HfTa$_{2}$Se$_{6}$ (C2/m), two-dimensional (2D) nanosheet, number of layers: 1 by r²SCAN -> density of states N(E) averaged over approximately E$_{F}$ ± 0.2 eV 0.503 states/eV per atom
Mg$_{4}$Bi$_{2}$N(100) surface (I4/mmm), slab thickness = 4.3 Å by GGA-PBEsol (remark: doubtful) -> density of states N(E) averaged over approximately E$_{F}$ ± 0.2 eV 0.340 states/eV per atom
SrZn$_{2}$(10$\bar{1}$0) surface (P6$_{3}$/mmc), slab thickness = 15.0 Å by HSE -> density of states N(E) averaged over approximately E$_{F}$ ± 0.2 eV 0.442 states/eV per atom
SrZrPI (R3m) by r2SCAN+rVV10 -> density of states N(E) averaged over approximately E$_{F}$ ± 0.2 eV 0.388 states/eV per atom, Fermi-surface average of v$_{F}$ 1.584 10⁵ m/s
Pd2Ge3 (Pnma), (001) surface, 12.6 Å film by r2SCAN+SOC -> density of states N(E) averaged over approximately E$_{F}$ ± 0.2 eV 0.303 states/eV per atom
V3W3Ge2 (R32), (10-10) surface, 3.9 Å film by GGA-PBEsol -> density of states N(E) averaged over approximately E$_{F}$ ± 0.2 eV 0.984 states/eV per atom
YNi$_{4}$GaAl$_{2}$(11$\bar{2}$0) surface (R$\bar{3}$m), slab thickness = 8.0 Å by LDA -> density of states N(E) averaged over approximately E$_{F}$ ± 0.2 eV 0.608 states/eV per atom
Sc$_{6}$RuGa$_{2}$(10$\bar{1}$0) surface (P$\bar{6}$2m), slab thickness = 6.6 Å by LDA -> density of states N(E) averaged over approximately E$_{F}$ ± 0.2 eV 1.522 states/eV per atom